Simulation summary

Q: What does r²SCAN on HSE06 geometries give for an In–H defect pair (In<sub>Hf</sub>–H<sub>i</sub>) in monoclinic HfO<sub>2</sub> (charge +1, spin 1/2, about C1 symmetry, nucleus: Hf with 7 O at 2.07 to 2.20 Å, 2.07 Å from the atom with the most spin)?
A: The net spin on the atom (in its Voronoi cell) is -0.016 electrons.

Task: estimate the DD-PBE0 on HSE06 geometries result for B on C's site next to P on Si's site in 3C-SiC (F-43m) (3C polytype, charge +1, spin 1/2, about Cs symmetry, nucleus: Si with 3 C at 1.89 Å and 1 B at 1.95 Å, 1.95 Å from the atom with the most spin) (remark: probably depends on the cell's size).
Answer: net spin on the atom (in its Voronoi cell) 0.001 electrons

Q: What does DD-PBE0 on HSE06 geometries give for an Ag-for-Si substitution in zincblende SiGe (an ordered alloy, charge -1, spin 1, about C3v symmetry, nucleus: Ge with 3 Si at 2.36 to 2.37 Å and 1 Ag at 2.44 Å, 2.44 Å from the atom with the most spin) (remark: the ground state is unsure)?
A: The net spin on the atom (in its Voronoi cell) is 0.014 electrons.

Task: estimate the r²SCAN on HSE06 geometries result for a P–H defect pair (P<sub>Si</sub>–H<sub>i</sub>) in HfSiO<sub>4</sub> (I4<sub>1</sub>/amd, tetragonal) (charge -1, spin 1/2, about C1 symmetry, nucleus: P with 1 H at 1.40 Å and 4 O at 1.69 to 1.78 Å, part of the defect and with the most spin) (remark: this charge is never the stable one).
Answer: net spin on the atom (in its Voronoi cell) 0.437 electrons

Task: estimate the r²SCAN on HSE06 geometries result for an Al–Te defect pair (Al<sub>Si</sub>–Te<sub>Si</sub>) in diamond cubic Si (Fd-3m, cubic) (charge 0, spin 1/2, about C3v symmetry, nucleus: Si with 3 Si at 2.34 Å and 1 Te at 2.62 Å, with the most spin, mean of 3 alike) (remark: the cell is far too small for this state).
Answer: net spin on the atom (in its Voronoi cell) 0.086 electrons

Task: estimate the PBEsol on HSE06 geometries result for a Mn-for-La substitution in hexagonal La<sub>2</sub>O<sub>3</sub> (charge +1, spin 3/2, about Cs symmetry, nucleus: La with 7 O at 2.37 to 2.70 Å, 3.91 Å from the atom with the most spin, mean of 2 alike) (remark: this charge is never the stable one).
Answer: net spin on the atom (in its Voronoi cell) 0.006 electrons

Task: estimate the PBEsol on HSE06 geometries result for an Y–vacancy defect pair (Y<sub>Al</sub>–V<sub>N</sub>) in wurtzite AlN (P6<sub>3</sub>mc, hexagonal) (charge +2, spin 1/2, about Cs symmetry, nucleus: Y with 4 N at 2.14 to 2.83 Å, part of the defect, 3.16 Å from the atom with the most spin).
Answer: net spin on the atom (in its Voronoi cell) 0.198 electrons

Q: What does DD-PBE0 on HSE06 geometries give for W on a lattice site in diamond-cubic Ge (Fd-3m, cubic) (at the measured lattice, charge -1, spin 1/2, about D2d symmetry, nucleus: Ge with 4 Ge at 2.45 Å, 8.01 Å from the atom with the most spin, mean of 4 alike)?
A: The net spin on the atom (in its Voronoi cell) is 0.002 electrons.

Task: estimate the DD-PBE0 on HSE06 geometries result for a Rh-for-Hf substitution in HfZrO<sub>4</sub> (Pc, monoclinic) (polar orthorhombic phase, Hf and Zr in alternate (001) planes, charge -2, spin 1/2, about C1 symmetry, nucleus: Rh with 5 O at 2.08 to 2.26 Å, part of the defect and with the most spin).
Answer: net spin on the atom (in its Voronoi cell) 0.826 electrons

Q: What does HSE06 hybrid DFT give for Ge on Ga's site next to Mn on Ga's site in wurtzite GaN (P63mc) (charge 0, spin 5/2, about C1 symmetry, nucleus: Mn with 4 N at 2.06 to 2.11 Å, part of the defect and with the most spin)?
A: The net spin on the atom (in its Voronoi cell) is 4.569 electrons, the net s spin on the atom (in its PAW sphere) is 0.028 electrons, the net p spin on the atom (in its PAW sphere) is 0.071 electrons and the net d spin on the atom (in its PAW sphere) is 4.305 electrons.

Task: estimate the PBEsol on HSE06 geometries result for a Si–O defect pair (Si<sub>Zr</sub>–O<sub>i</sub>) in monoclinic ZrO<sub>2</sub> (charge -1, spin 1/2, about C1 symmetry, nucleus: Si with 4 O at 1.63 to 1.65 Å, part of the defect, 1.63 Å from the atom with the most spin) (remark: this charge is never the stable one).
Answer: net spin on the atom (in its Voronoi cell) 0.015 electrons

Task: estimate the DD-PBE0 on HSE06 geometries result for a Hf–Hf defect pair (Hf<sub>Si</sub>–Hf<sub>Si</sub>) in alpha-quartz SiO<sub>2</sub> (P3<sub>2</sub>21, trigonal) (charge +1, spin 1/2, about C1 symmetry, nucleus: Si with 4 O at 1.61 Å, 4.22 Å from the atom with the most spin).
Answer: net spin on the atom (in its Voronoi cell) 0.000 electrons